1. m-ZrO2 (010) slab in vacuum (P21/c, 6 cation layers), with 1 × (3 O → 2 N) substitution on each surface per 27 Å² cell: PBEsol on r2SCAN+rVV10 geometries (remark: not checked against measurements) surface energy (mean of both faces, relative to the crystal and free NH3 and H2O at 0 K) 4.43 J/m², energy relative to the bulk monoclinic (P21/c) phase and free NH3 and H2O at 0 K 1235.8 meV per cation, energy change from the bare film (per 3 O replaced by 2 N, taking up NH3 and giving off H2O, negative if favorable) 5.188 eV
2. substrate-free Hf0.5Zr0.5O2 film 5 cation layers thick, cut parallel to the (111) plane of the non-polar Pbcn crystal, indices for lattice parameters 4.9, 5.7 and 5.2 Å, cation planes alternately Hf and Zr, ε_biaxial = -1.5%, pristine surfaces: PBEsol on r2SCAN+rVV10 geometries (remark: not checked against measurements; it may have no barrier to the lower form; only metastable) surface energy (mean of both faces, relative to the equally strained crystal) 1.30 J/m², energy relative to the bulk monoclinic (P21/c) phase without strain 538.9 meV per cation, vacuum level at the polarization's positive face minus that at its negative face 0.09 eV
3. m-HfO2 (-111) slab in vacuum (P21/c, 6 cation layers), adsorbate density 2 H2O/44 Å² on each face: PBEsol on r2SCAN+rVV10 geometries (remark: the same calculation in r2SCAN+rVV10 missed its lab check) surface energy (mean of both faces, relative to the crystal and free H2O at 0 K) 0.17 J/m², energy change from the bare film (per H2O taken up, negative if favorable) -1.370 eV